Simulation summary

Crystal & Symmetry & Theory & Remark & E$_f$ [eV per atom] \\
\hline
BiPdCe & P6$_3$/mmc & r²SCAN & - & -0.95 \\
Cd6HfO8 & Fm-3m & DFT-LDA & doubtful: it includes the strain energy of another functional's geometry & -1.68 \\
ZnPt$_3$ & P$\bar{6}$m2 & DFT-LDA & - & -0.24 \\
Sr3Tl2As4 & C2/m & AM05 & doubtful: it includes the strain energy of another functional's geometry & -0.71 \\
PdTa & P4/mmm & GGA-PBEsol & - & -0.32 \\
ordered In$_{0.75}$Ga$_{0.25}$P$_{0.25}$As$_{0.75}$ & R3m & MACE-MPA-0 (machine-learned potential) & - & -0.24 \\
ErSr$_3$Mg$_8$ & P$\bar{4}$m2 & PET-OMat-S (machine-learned potential) & - & -0.06 \\
ordered CdSn$_{0.5}$Ge$_{0.5}$As$_2$ & I$\bar{4}$ & GGA-PBEsol & - & -0.07 \\
ordered Hg$_{0.5}$Zn$_{0.5}$Se & Pna2$_1$ & GGA-PBEsol & - & -0.43 \\
CrWSi$_2$C$_4$ & P3m1 & OFR2 & doubtful: it includes the strain energy of another functional's geometry & 0.16 \\
NbAl5 & Cm & GAM & - & -0.15 \\
Cu$_2$AgHf$_3$ & P4/mmm & HSE & - & 0.04 \\